Compound; Symmetry; Theory; V/N [Å³ per atom]
Si4CGe3; No. 8; DFT-PBEsol; 18
FeMo4Nb5; No. 123; SevenNet-0 (machine-learned potential); 16